Simulation summary

When MoTi₄Si₃ (space group Cmmm, No. 65) (at 4 GPa) is calculated with PET-OMAD-S (machine-learned potential), the cell volume per atom is 14.1 Å^3/atom.